An O atom (bonded to 1 In and 2 Ga at 1.83 to 2.14 Å) in InGaZnO₄ (amorphous, low density, 4.75 g/cm³) (quenched structure 4, no defects) was studied in r2SCAN (remark: such values missed their lab check; a learned potential made the glass), where its ¹⁷O QCC (C_Q) equals 4.84 MHz and its asymmetry ηQ of the quadrupole coupling tensor equals 0.33.